First-principles data

ordered Sb2Te0.5Se2.5 (Cm, no. 8) | r2SCAN+rVV10 (remark: doubtful: the gap is so narrow that the bands may be inverted) | hole mass (harmonic mean over directions): 0.643 m_e
InTaF6 (R-3m) | r2SCAN meta-GGA | hole mass (harmonic mean over directions): 1.360 m_e
Cd2Al2O5 (Ima2, no. 46) | r2SCAN meta-GGA (remark: doubtful) | hole mass (harmonic mean over directions): 2.135 m_e
CsMgAgO2 (Cmme, no. 67) | optPBE-vdW | hole mass (harmonic mean over directions): 0.742 m_e
LaAgTe2 (P212121, no. 19) | r2SCAN meta-GGA | hole mass (harmonic mean over directions): 0.559 m_e | highest zone-centre vibration of the computed cell: 167.2 cm⁻¹
KLiS (P-6m2) | WC (remark: doubtful) | hole mass (harmonic mean over directions): 1.129 m_e
CsTlCu2Cl4 (I222, no. 23) | r2SCAN meta-GGA | hole mass (harmonic mean over directions): 2.193 m_e
Cd6SSe2Te3 (P3m1, no. 156) | GLLB-SC | hole mass (harmonic mean over directions): 0.269 m_e
MgP2O6 (C2/m, no. 12) | r2SCAN meta-GGA (remark: doubtful) | hole mass (harmonic mean over directions): 1.909 m_e
BaNiZnCl6 (P312) | HSE06 hybrid DFT (remark: doubtful) | hole mass (harmonic mean over directions): 4.187 m_e
MgZnHfTiN4 (P2/m, no. 10) | N12 (remark: doubtful) | hole mass (harmonic mean over directions): 0.784 m_e
BeZnTe2 (Pmn21, no. 31) | vdW-DF2 | hole mass (harmonic mean over directions): 0.278 m_e | shear modulus (Hill average): 26.14 GPa | Young's modulus (Hill average): 64.91 GPa | Poisson's ratio (Hill average): 0.241 | longitudinal speed of sound in a polycrystal: 3.956 km/s
Ca4PBiBrCl (P2/m, no. 10) | MS-B86bl | hole mass (harmonic mean over directions): 0.447 m_e
ordered Hg0.5Zn0.5S (Pmn21, no. 31) | optPBE-vdW | hole mass (harmonic mean over directions): 0.177 m_e
ordered MgTe0.5Se0.5 (P4/nmm, no. 129), 2/2 superlattice | r2SCAN meta-GGA | hole mass (harmonic mean over directions): 0.518 m_e
Ga3BP4 (R3m, no. 160) | r2SCAN meta-GGA | hole mass (harmonic mean over directions): 0.237 m_e
ZnCdAl2I8 (P1, no. 1) | optB88-vdW (remark: doubtful) | hole mass (harmonic mean over directions): 3.267 m_e
YTaO4 (Cmc21, no. 36) | DFT (PBEsol) (remark: doubtful) | hole mass (harmonic mean over directions): 2.112 m_e
BaZrS3 (C2/m, no. 12) | r2SCAN meta-GGA | hole mass (harmonic mean over directions): 0.553 m_e
MgZn4Se2Te3 (R3m, no. 160) | r2SCAN+SOC | hole mass (harmonic mean over directions): 0.252 m_e
Al4InNAs4 (Imm2, no. 44) | r2SCAN+rVV10 | hole mass (harmonic mean over directions): 0.364 m_e | energy of mixing from In5NAs4 and Al5NAs4 in the Imm2 structure: -23.51 meV/atom
SrPb4S5 (Immm) | GAM | hole mass (harmonic mean over directions): 0.299 m_e
Ti2CN4 (P-3m1, no. 164) | SCAN+rVV10 | hole mass (harmonic mean over directions): 1.101 m_e
Rb4HCl3 (Cmmm, no. 65) | DFT (PBEsol) (remark: doubtful) | hole mass (harmonic mean over directions): 4.481 m_e
Be2ZnCdS4 (Pc, no. 7) | DFT (PBEsol) | hole mass (harmonic mean over directions): 0.550 m_e | shear modulus (Hill average): 39.50 GPa | Young's modulus (Hill average): 102.0 GPa | Poisson's ratio (Hill average): 0.292 | longitudinal speed of sound in a polycrystal: 5.922 km/s
Cs2KOCl (P4/mmm, no. 123) | r2SCAN meta-GGA | hole mass (harmonic mean over directions): 0.941 m_e
BeHg3S4 (I-42m, no. 121) | MS0 | hole mass (harmonic mean over directions): 0.237 m_e
PdO2 (P-3m1, no. 164) | LDA (VWN) | hole mass (harmonic mean over directions): 3.354 m_e
Ba2Bi2O2TeS2 (C2/m) | DFT-LDA | hole mass (harmonic mean over directions): 0.550 m_e
Cs2NaIrCl6 (P-3m1, no. 164) | MS-PBEl | hole mass (harmonic mean over directions): 4.598 m_e
CdZnI3Br (P1) | rev-vdW-DF2 (remark: doubtful) | hole mass (harmonic mean over directions): 0.699 m_e
YSc2InN4 (Pmmm, no. 47) | LAK (remark: doubtful) | hole mass (harmonic mean over directions): 0.585 m_e